[DFT-HSE06] interstitial H near the interface of SiO2 on Si(001) under 1.5% biaxial compression, 8.3 Å into the Si from interface 1, bonded to 2 Si at charge +1, bonded to 1 Si at charge -1, Fermi level at the VBM of Si, against H2 molecules (remark: one site in one model; not checked against measurements): formation energy (charge +1) = 1.01 eV, formation energy (charge 0) = 1.80 eV, formation energy (charge -1) = 2.34 eV
[r2SCAN+rVV10//rev-vdW-DF2] BH(ads) on Mo(111) (remark: the same calculation in rev-vdW-DF2 missed its lab check): formation energy (against BH3(g) and H2(g)) = -1.96 eV
[HISS] self-trapped holes (a peroxide at charge +2) in amorphous In-Ga-Zn oxide (In:Ga:Zn = 4:2:3), on atoms within a few Å of an O site at the top of the valence band, originally bonded to Zn at 1.93 Å, Zn at 2.02 Å, In at 2.06 Å, Fermi level at the conduction band minimum, against the perfect film (remark: a learned potential made the glass; not checked against measurements, and a related check on crystals missed; one site in one model): formation energy (charge +2) = 3.89 eV
[rev-vdW-DF2] CH2CHCHC(ads) on Rh(111) (remark: this method missed its lab check): formation energy (against CH4(g) and H2(g)) = 3.21 eV